First-principles data

Cs$_2$SiH$_6$ in Fm-3m, uniaxial [001] strain of +1% | MS2 | calculated E$_g$ (direct): 3.351 eV